TaLaO$_{4}$ [I4$_{1}$/a] / GW (G0W0 from r2SCAN) / calculated electronic band gap: 7.3 eV
IrSiTe [C2/c] / r2SCAN+rVV10 / atomic volume: 19 Å³/atom
Sr$_{2}$Sb$_{2}$O$_{7}$ [Fd$\bar{3}$m] / PBEsol / atomic volume: 14 Å³/atom
Ti$_{10}$C$_{9}$N [P4/m] / r2SCAN / shear modulus: 204 GPa / E: 487 GPa
GaCa$_{4}$ [Pbcm] / r2SCAN / atomic volume: 36 Å³/atom
AcBa$_{2}$SF$_{5}$ [P4/nmm] / r2SCAN / mass density: 5.76 g/cm^3 / formation energy with respect to competing phases: 18 meV per atom / cohesive energy: 5.61 eV atom⁻¹
Hf4Te9 [P-3m1] / r2SCAN+rVV10 / mass density: 7.64 g/cm^3 / cohesive energy: 4.62 eV atom⁻¹ / density of states at the Fermi level: 0.435 per eV per atom
Li3BN2 [P42/mnm] / r2SCAN / magnetization M: 0.0 μB per atom
AlY$_{2}$SiSe$_{4}$ [P$\bar{3}$m1] / HSE06 / atomic volume: 28 Å³/atom
CuTe$_{2}$O$_{4}$I [Pca2$_{1}$], antimony on the tellurium site / the study of a defect (r2SCAN+rVV10, against HSE06's band edges) / ΔE$_{f}$ of the defect at midgap under optimal growth conditions for its formation: 0.30 eV
Sc2W3N6 [P63/mcm] / r2SCAN / magnetization M: 0.0 μB per atom
AgSO4 [P21/m] / r2SCAN / bulk modulus B: 40 GPa
Ta3W13SnSb [I4mm] / r2SCAN / mass density: 16.91 g/cm^3 / formation energy with respect to competing phases: 85 meV per atom / cohesive energy: 7.40 eV atom⁻¹ / density of states at the Fermi level: 0.51 per eV per atom
Si$_{4}$TeBr$_{6}$ [I$\bar{4}$] / r2SCAN+rVV10 / atomic volume: 38 Å³/atom
HfSeS [P3m1], chlorine on the sulfur site / derived from HSE06, and from a hydrogen-like model (on r2SCAN+rVV10's band mass), and from the study of a defect (r2SCAN+rVV10, against HSE06's band edges) / defect formation energy of the ionised donor at the conduction band edge: 0.61 eV
Sb12SiO20 [I23] / r2SCAN / atomic volume: 15 Å³/atom
IrTaSi (331) surface [F$\bar{4}$3m] / r2SCAN (remark: may be polar) / surface energy σ: 2.7 J m-2
Sn$_{4}$Sc$_{18}$N$_{17}$ (0001) surface [P$\bar{3}$m1] / r2SCAN+rVV10 / surface energy σ: 0.6 J m-2
tetragonal WB / revTPSS / enthalpy of formation: -0.5 eV atom⁻¹ [lab value: formation enthalpy -71.1 kJ/mol (tetragonal, 298 K)]
CaF2-type Ga$_{2}$Pt (331) surface / r2SCAN / workfunction: 4.6 eV
LiSnAsTe [I212121] / r2SCAN+rVV10 / atomic volume: 29 Å³/atom
In$_{2}$Ag$_{5}$Cu (113) surface [P4/mmm] / r2SCAN / surface energy σ: 0.8 J m-2
CuGa [P63/mmc] / r2SCAN+rVV10 / shear modulus: 40 GPa / E: 107 GPa
Pd5Ag4Al [Cmmm] / r2SCAN / atomic volume: 16 Å³/atom